DFT results

HSE06+D3(BJ) gives an O vacancy near the interface of amorphous Al2O3 on single-layer MoS2 (3-coordinated site (all Al) in amorphous Al2O3, 1.5 Å away from interface 1) (remark: one site in one model; shallow levels aren't counted; includes a wider rearrangement of the stack; a lower structure may be missing) a stable charge across the gap of monolayer MoS2 of 2 e.

r2SCAN+rVV10 predicts that interstitial O near the interface of amorphous SiO2 on monolayer MoS2 (0.1 Å into the monolayer MoS2 from interface 1, bonded to 1 S at charge 0, bonded to 1 S at charge -2) (remark: one site in one model; shallow levels aren't counted) has a stable charge across the gap of monolayer MoS2 of 0.00 e.

HISS predicts that a missing oxygen atom with 2 added fluorine atoms near the monolayer-MoS2/amorphous-HfO2 interface (1.1 Å deep in a-HfO2, measured from interface 1) (remark: one site in one model; shallow levels aren't counted) has a stable charge across the gap of monolayer MoS2 of 0.00 e.